DFT results

The Sr_Zr–V_O center in monoclinic zirconium(IV) oxide (q = -2, 3-fold coordinated O site, host O–Zr bond lengths 2.05–2.16 Å) was studied in r2SCAN meta-GGA (remark: the vacancy's electrons may be shared out unevenly), where its Bader charge of one O atom 2.4 Å from the defect center equals -1.30 e, its Bader charge of one O atom 2.5 Å from the defect center equals -1.29 e, its Bader charge of one Zr atom 2.7 Å from the defect center equals 2.19 e, its mean Bader charge per atom for 2 O atoms lying 2.7 Å from the defect center equals -1.35 e, its Bader charge of one Zr atom 2.8 Å from the defect center equals 2.02 e and its Bader charge of one O atom 2.8 Å from the defect center equals -1.33 e.
Within r2SCAN on r2SCAN+rVV10 geometries, a surface O atom (bonded to 2 Ta, and to Hf of the adsorbate; 1.9 Å below the adsorbate-free surface's top heavy atom) beside reacted Hf(NMe2)4 (turned into C8H26HfN4 (with H2 from the slab, on O)) on a-Ta2O5 functionalized with OH at 4.7 groups/nm² (0.79 nm⁻² coverage) (remark: one small patch, and a learned potential made the glass; the surface is metastable, as it has a lower form; other products may be lower) is found to have a Bader effective charge of oxygen in the ground state of -1.28 e and a q_Bader(O) with the core hole (hole charge included) of -0.79 e.
O bound to the Nb vacancy in NbC (columbium carbide) [Fm-3m] (O coordination: 5 Nb, host C off-site) was studied in r2SCAN meta-GGA, where its Bader charge on O equals -1.35 e and its V_Bader(O) equals 11.5 Å^3.
Within r2SCAN on r2SCAN+rVV10 geometries, a surface O atom (bonded to H and 3 Hf; 3.3 Å below the adsorbate-free surface's top heavy atom) beside reacted HCl (split into Cl (on Hf) and H (on O)) on non-crystalline HfO2 carrying 6.7 fluorine atoms per nm² of surface (0.84 nm⁻² coverage) (remark: one small patch, and a learned potential made the glass; the surface is metastable, as it has a lower form; other products may be lower) is found to have a Bader effective charge of oxygen in the ground state of -1.38 e and a q_Bader(O) with the core hole (hole charge included) of -0.88 e.
Within r2SCAN meta-GGA, an O atom (bonded to 1 Ti at 2.00 Å and 2 Hf at 2.00 to 2.04 Å; 4.1 Å from the defect's centre; 2.0 Å into the amorphous HfO2 from the electrode's outer plane) at a C vacancy (2.0 Å into the electrode from the electrode's outer plane) in a stack of Ti3AlC(001)/a-HfO2/Ti3AlC(001) stack (remark: one small model of the interface; the stack's own moments are left out) is found to have a Bader atomic charge QB(O) in the electronic ground state of -1.36 e and a number of electrons gained by the core-ionized atom in bands within ~1 eV of EF of -0.03.
Within r2SCAN meta-GGA, Ga on Ti's site next to interstitial H in rutile TiO2 [P42/mnm] (charge 0) is found to have a Bader charge of one O atom 1.1 Å from the defect center of -1.30 e, a Bader charge of one O atom 1.7 Å from the defect center of -1.19 e, a Bader charge of one O atom 2.2 Å from the defect center of -1.19 e, a Bader charge of one O atom 2.4 Å from the defect center of -1.19 e, a Bader charge of one Ti atom 2.5 Å from the defect center of 2.34 e and a mean Bader charge per atom for 2 O atoms lying 2.7 Å from the defect center of -1.19 e.
Within r2SCAN meta-GGA, the Na_Zn–S_O center in ZnO (zinc monoxide) (in the q = +1 charge state) is found to have a Bader charge of one O atom 1.5 Å from the defect center of -1.15 e, a mean Bader charge per atom for 2 O atoms lying 2.4 Å from the defect center of -1.29 e, a Bader charge of one Zn atom 3.2 Å from the defect center of 1.28 e, a 2-atom average QTAIM charge for the lower-valued of 2 kinds of Zn site 3.3 Å from the defect centre of 1.19 e, a Zn QTAIM charge (single atom, 3.3 Å from the defect centre, higher-valued of 2 site types there) of 1.26 e and a Bader charge of one O atom 3.4 Å from the defect center of -1.26 e.
Vanadium (V, which isn't a vacancy) on Si's site in Si2N2O [Cmc21] (charge +1, atom: O with 1 Si at 1.65 Å and 1 V at 1.73 Å, 1.7 Å from the defect) was studied in r2SCAN meta-GGA, where its ground-state partial charge on oxygen from Bader analysis equals -1.28 e and its shift in the QTAIM atomic charge of O from its value in the defect-free crystal equals 0.36 e.
Within r2SCAN meta-GGA, the Y_Sn–V_Sn center in tetragonal tin(II) oxide (in the q = -1 charge state) is found to have a mean Bader charge per atom for 2 O atoms lying 3.4 Å from the defect center of -1.33 e, a Bader charge of one O atom 3.6 Å from the defect center of -1.29 e, a Bader charge of one O atom 3.7 Å from the defect center of -1.35 e, a Bader charge of one Sn atom 3.8 Å from the defect center of 1.30 e, a Bader charge of one Sn atom 3.9 Å from the defect center of 1.24 e and a q_Bader(O) for one atom 4.2 Å from the defect center (lower of 2 distinct values at this distance) of -1.35 e.
Within r2SCAN meta-GGA, the La_Zr–Si_Hf center in HfZrO4 (hafnium zirconate) [Pc] (polar orthorhombic phase, Hf and Zr in alternate (001) planes, charge -1, atom: O with 1 Si at 1.65 Å, 1 Zr at 2.19 Å and 1 La at 2.40 Å, 1.7 Å from the defect) is found to have a ground-state partial charge on oxygen from Bader analysis of -1.51 e and a shift in the QTAIM atomic charge of O from its value in the defect-free crystal of -0.19 e.
Within r2SCAN on r2SCAN+rVV10 geometries, an O atom (bonded to C; one of 2 alike) of intact adsorbed dicobalt hexacarbonyl tert-butylacetylene on distorted cubic TaN(100) without adsorbates (0.65 nm⁻² coverage) (remark: the thin slab distorts; the surface is metastable, as it has a lower form; a lower magnetic state wasn't used; partly dissociated, with a bond stretched by over 18%; a charge-transfer final state, so the main line may lie higher) is found to have a q_Bader(O) with the core hole (hole charge included) of -0.73 e and a Bader electron gain ΔN of the adsorbate in response to core ionization (overestimates the transferred charge) of 0.78.
Within r2SCAN meta-GGA, the Si_Al–H_i center in rhombohedral perovskite lanthanum aluminium oxide (charge 0, atom: O with 1 Si at 1.72 Å and 4 La at 2.33 to 3.14 Å, 1.7 Å from the defect) is found to have a ground-state partial charge on oxygen from Bader analysis of -1.50 e and a shift in the QTAIM atomic charge of O from its value in the defect-free crystal of 0.05 e.
Within r2SCAN meta-GGA, the Ti_In–V_In center in bixbyite diindium trioxide [Ia-3] (-2 charge state, at the In site coordinated by 6 O (2.18 Å) and the one coordinated by 6 O (2.13–2.23 Å)) is found to have a Bader charge of one O atom 3.6 Å from the defect center of -1.29 e, a mean Bader charge per atom for 2 O atoms lying 3.9 Å from the defect center of -1.25 e, a mean Bader charge per atom for 2 In atoms lying 4.4 Å from the defect center of 1.93 e and a Bader charge of one In atom 5.0 Å from the defect center of 1.93 e.
An O atom (bonded to C) of intact adsorbed CO2 on amorphous Al2O3 with 7.2 F per nm² (coverage 0.90 per nm²) was studied in r2SCAN on r2SCAN+rVV10 geometries (remark: one small patch, and a learned potential made the glass; the surface is metastable, as it has a lower form), where its Bader effective charge of oxygen in the ground state equals -1.04 e.
The C_P–O_P center in InP (indium monophosphide) (charge 0, atom: O with 3 In at 2.21 Å, part of the defect) was studied in r2SCAN meta-GGA, where its ground-state partial charge on oxygen from Bader analysis equals -1.13 e.
Within r2SCAN meta-GGA, the Be_Ga–In_Ga center in β-gallium sesquioxide [C2/m] (charge state -1, at two Ga sites coordinated by 4 O at 1.84–1.87 Å and 6 O at 1.94–2.07 Å, respectively) is found to have a Bader charge of one O atom 1.0 Å from the defect center of -1.41 e, a Bader charge of one O atom 2.0 Å from the defect center of -1.40 e, a mean Bader charge per atom for 2 O atoms lying 2.5 Å from the defect center of -1.30 e, a q_Bader(Ga) for one atom 2.7 Å from the defect center (lower of 2 distinct values at this distance) of 1.90 e, a Ga QTAIM charge (single atom, 2.7 Å from the defect centre, higher-valued of 2 site types there) of 1.98 e and a Bader charge of one O atom 2.9 Å from the defect center of -1.40 e.
Within r2SCAN on r2SCAN+rVV10 geometries, an O atom (bonded to O and Si of the surface) of reacted atomic O (turned into HO2 (with OH from the slab, on Si)) on α-quartz SiO2(10-10) with 7.6 vicinal silanols per nm² (0.76 nm⁻² coverage) (remark: other products may be lower) is found to have a Bader effective charge of oxygen in the ground state of -0.82 e.
Within r2SCAN meta-GGA, Ir_Ti in tetragonal strontium titanium trioxide [I4/mcm] (in the q = -1 charge state) is found to have a mean Bader charge per atom for 6 O atoms lying 2.0 Å from the defect center of -1.21 e, a mean Bader charge per atom for 8 Sr atoms lying 3.4 Å from the defect center of 1.62 e and a mean Bader charge per atom for 3 Ti atoms lying 3.9 Å from the defect center of 2.27 e.
Within r2SCAN on r2SCAN+rVV10 geometries, an O atom (bonded to Ru) of intact adsorbed RuO4 on clean (110)-oriented GaAs surface (0.74 nm⁻² coverage) (remark: partly dissociated, with a bond stretched by over 18%; a bond of the surface opens) is found to have a Bader effective charge of oxygen in the ground state of -0.55 e.
Within r2SCAN meta-GGA, the Na_Cu–Na_Cu center in cuprite red copper oxide (in the q = 0 charge state) is found to have a mean Bader charge per atom for 2 O atoms lying 1.9 Å from the defect center of -1.16 e, a Bader charge of one O atom 2.7 Å from the defect center of -1.12 e, a Bader charge of one O atom 2.8 Å from the defect center of -1.12 e, a mean Bader charge per atom for 2 Cu atoms lying 2.9 Å from the defect center of 0.53 e, a Bader charge of one Cu atom 3.0 Å from the defect center of 0.52 e and a Bader charge of one Cu atom 3.5 Å from the defect center of 0.52 e.
Within r2SCAN on r2SCAN+rVV10 geometries, an O atom (in CO; bonded to C) of reacted Mo(CO)6 (split into C5MoO5 (on N and Si) and CO (on N and Si)) on pristine (0001) facet of β-phase Si3N4 (0.67 nm⁻² coverage) (remark: the surface is metastable, as it has a lower form; other products may be lower; less sure, as electrons probably drifted into a level that the hole pulls down) is found to have a q_Bader(O) with the core hole (hole charge included) of -0.69 e and a Bader electron gain ΔN of the adsorbate in response to core ionization (overestimates the transferred charge) of 0.55.
Within r2SCAN meta-GGA, an O atom (bonded to 3 Ti at 1.99 to 2.36 Å and 1 Hf at 2.10 Å; 2.2 Å from the defect's centre; 1.2 Å outside the electrode's outer plane that the polarization points towards) at interstitial F (2.4 Å into the orthorhombic Hf0.5Zr0.5O2 from the electrode's outer plane that the polarization points towards) in a stack of TiN(111)/o-Hf0.5Zr0.5O2/TiN(111) capacitor with 5.6 excess O atoms/nm² (remark: one small model of the interface; the oxide has a head-to-head domain wall) is found to have a Bader atomic charge QB(O) in the electronic ground state of -1.37 e.
Within r2SCAN on r2SCAN+rVV10 geometries, an O atom (in CO; bonded to C) of the adsorbed product of the step CoCp(CO)2 → Co(C5H5)(CO)* + CO* on clean Pt(111) (0.94 nm⁻² coverage) (remark: not fully relaxed in its magnetic state; the product may have lower forms) is found to have a Bader effective charge of oxygen in the ground state of -1.13 e, a q_Bader(O) with the core hole (hole charge included) of -0.73 e and a Bader electron gain ΔN of the adsorbate in response to core ionization (overestimates the transferred charge) of 0.92.
An O atom (in C5H5MgO3; bonded to 2 O) of the adsorbed product of the step O-Mg(C5H5)* + O3 → O-Mg(C5H5O3)* (earlier: MgCp2 binds at O-H and loses Cp as CpH) on hydroxylated MgO(111), with 13.1 bridging OH per nm² (coverage 1.09 per nm²) was studied in r2SCAN on r2SCAN+rVV10 geometries (remark: the product may have lower forms; less sure, as electrons probably drifted into a level that the hole pulls down), where its q_Bader(O) with the core hole (hole charge included) equals 0.00 e and its Bader electron gain ΔN of the adsorbate in response to core ionization (overestimates the transferred charge) equals 0.11.